* cadmium metastannate (space group C2/m, monoclinic), (001) biaxial strain, ε = -3.6%: PBEsol ΔE vs. the undeformed cell 12.88 meV/atom, mean biaxial stress (tension positive) -3.553 GPa
* Ir2CoNiAl4 (space group P4/mmm, tetragonal): PBEsol density 10.04 g/cm³, mean NN distance 2.531 angstrom, a-axis length 5.883 angstrom, unit-cell edge length c 2.916 angstrom, average distance from the Ir site to its 8 nearest neighbors 2.540 angstrom
* ordered Sn0.5Si0.5O2 (space group P21, monoclinic), under 6 GPa: RPBE+D3 harmonic mean of the directional hole effective masses 2.155 mₑ
* cubic cadmium telluride (space group F-43m, cubic), under 3 GPa: PBE0@PBE calculated smallest direct gap 2.130 eV; vs experiment: CdTe (zinc blende, F-43m) at ambient pressure: band gap = 1.47 eV (298 K)